| crystal | symmetry | case | method | V/N [A^3/atom] |
|---|---|---|---|---|
| LaBaTe2 | R-3m, rhombohedral | (0001) biaxial strain, ε = +2% | r2SCAN+D3(BJ) | 38 |